Computed values

amorphous Si3N4 with 4.3 NH2 and 4.3 NH per nm², inhibitor layer of benzoic acid (bound by PhCOOH + NH2* → C7H5O2* + NH3), 1.16 nm² cell
functional: ωB97M-V//r2SCAN+rVV10
remark: r2SCAN+rVV10 missed its lab check on layers' densities and losses; one patch of a glass that a learned potential made; the slab has a lower form
saturation uptake per unit area, until sites run out or further molecules gain over 0.6 eV less than the first: 4.3 molecules per nm²

bare W(110), inhibitor layer of CF3C2H4SH (bound by CF3C2H4SH → C3H4SF3* + ½ H2), 1.48 nm² cell
functional: RPBE//r2SCAN+rVV10
remark: r2SCAN+rVV10 missed its lab check on layers' densities and losses; its electronic state is in doubt
saturation uptake per unit area, until sites run out or further molecules gain over 2.0 eV less than the first: 4.7 molecules per nm²